Simulation summary

4H-SiC (P63mc), Mg on Si's site next to Mg on Si's site, on the hexagonal site of Si and the quasi-cubic site of Si, net spin 2 μB at charge 0 and 3 μB at charge -1, in a metastable form at charge -1 by r2SCAN meta-GGA (remark: the spin is unsure; may be a broken-symmetry spin state; such values missed their lab check) => emission bandwidth at 0 K for electron capture by a center of charge 0 0.28 eV
diamond cubic Si (Fd-3m), Bi on Si's site next to C on Si's site, net spin 1 μB at charge 0 and 0 μB at charge -1 by DD-r²SCAN (remark: such values missed their lab check) => full width at half maximum of the emission band at 0 K for hole capture at charge -1 0.15 eV
monoclinic hafnium dioxide, pair made of a H interstitial defect and a substitutional Ba impurity at the Hf site, net spin 1 μB at charge 0 and 0 μB at charge -1, in a metastable form at charge -1 by HISS (remark: one charge is never the lowest (negative U); such values missed their lab check) => emission bandwidth at 0 K for electron capture by a center of charge 0 0.58 eV
GaN (gallium mononitride), pair made of a H interstitial defect and a substitutional Sn impurity at the Ga site, net spin 1 μB at charge +1 and 0 μB at charge 0, in a metastable form at charge +1 by HISS (remark: one charge is never the lowest (negative U); such values missed their lab check) => emission bandwidth at 0 K for electron capture by a center of charge +1 0.62 eV
BN (boron nitride) (F-43m, #216), substitutional Ni impurity at the B site, net spin 2 μB at charge -1 and 1 μB at charge -2 by HSE06 hybrid DFT (remark: such values missed their lab check) => full width at half maximum of the emission band at 0 K for hole capture at charge -2 0.52 eV
α-aluminium oxide (R-3c, #167), substitutional Tc impurity at the Al site, net spin 1 μB at charge -1 and 0 μB at charge -2 by DD-r²SCAN (remark: a lower electronic state was found; such values missed their lab check) => full width at half maximum of the emission band at 0 K for hole capture at charge -2 0.74 eV
InGaZnO4 (indium gallium zinc oxide) (P2/m, #10), pair made of a substitutional W impurity at the In site and a substitutional Sn impurity at the In site, with its cations ordered, on the In site with 6 O neighbours at a mean 2.19 Å and the In site with 6 O neighbours at a mean 2.19 Å, net spin 1 μB at charge +3 and 2 μB at charge +2, in a metastable form at charge +2 by HISS (remark: the pair isn't bound at some charges; such values missed their lab check) => full width at half maximum of the emission band at 0 K for hole capture at charge +2 0.54 eV
C-type yttrium(III) oxide, substitutional Ge impurity at the Y site, on the Y site with 6 O neighbours at a mean 2.28 Å, net spin 0 μB at charge -1 and 1 μB at charge -2, in a metastable form at charge -1 by r2SCAN meta-GGA (remark: one vibration describes it poorly; the host also self-traps holes; such values missed their lab check) => full width at half maximum of the emission band at 0 K for hole capture at charge -2 0.42 eV
monoclinic zirconium oxide (P21/c, #14), C interstitial defect, net spin 1 μB at charge -3 and 0 μB at charge -4, in a metastable form at charge -4 by HISS (remark: one charge is never the lowest (negative U); the same atoms are lower as another defect; the host also self-traps holes; such values missed their lab check) => full width at half maximum of the emission band at 0 K for hole capture at charge -4 0.46 eV
monoclinic gallia, substitutional Se impurity at the O site, on the O site with 4 Ga neighbours at a mean 2.01 Å, net spin 1 μB at charge +5 and 0 μB at charge +4 by DD-r²SCAN (remark: it has rearranged away from the named sites; one charge is never the lowest (negative U); an unsure charge correction; such values missed their lab check) => emission bandwidth at 0 K for electron capture by a center of charge +5 0.62 eV
anatase (titanium(IV) oxide), substitutional Co impurity at the Ti site, net spin 1 μB at charge 0 and 2 μB at charge -1, in a metastable form at charge -1 by DD-r²SCAN (remark: the same atoms are lower as another defect; a lower electronic state was found; such values missed their lab check) => emission bandwidth at 0 K for electron capture by a center of charge 0 0.62 eV
C (carbon) (Fd-3m, #227), substitutional Se, net spin 0 μB at charge +2 and 1 μB at charge +1 by r2SCAN meta-GGA (remark: such values missed their lab check) => full width at half maximum of the emission band at 0 K for hole capture at charge +1 0.40 eV
GaAs (gallium monoarsenide), C interstitial defect, net spin 1 μB at charge +1 and 2 μB at charge 0, in a metastable form at charge +1 by DD-r²SCAN (remark: the spin is unsure; such values missed their lab check) => emission bandwidth at 0 K for electron capture by a center of charge +1 0.14 eV
ZnSe (zinc monoselenide), substitutional Fe impurity at the Zn site, net spin 5 μB at charge +1 and 4 μB at charge 0 by HISS (remark: such values missed their lab check) => emission bandwidth at 0 K for electron capture by a center of charge +1 0.21 eV